Calculated properties

HSE06 run on ordered Sn0.25Si0.75O2 [Immm, orthorhombic], biaxially strained by +3% in the (010) plane finished: theoretical band-gap energy = 4.77 eV